Computed values

Ru2CoPdSi8 (R-3m) | GGA-PBE | density of states within about 0.4 eV of the Fermi level 0.405 states/eV per atom
HfWO4 (P2_1/c, no. 14), uniaxial strain ∥ [010]: +1% | LDA | density of states within about 0.4 eV of the Fermi level 0.553 states/eV per atom | energy relative to the unstrained cell 0.355 meV/atom | uniaxial stress, positive in tension 1.111 GPa
NbW2MoS8 (P3m1) | PBE+D3(BJ) (remark: doubtful) | density of states within about 0.4 eV of the Fermi level 0.187 states/eV per atom
ordered Ta0.5Nb0.5C (Fd-3m, no. 227) | rVV10 | density of states within about 0.4 eV of the Fermi level 0.338 states/eV per atom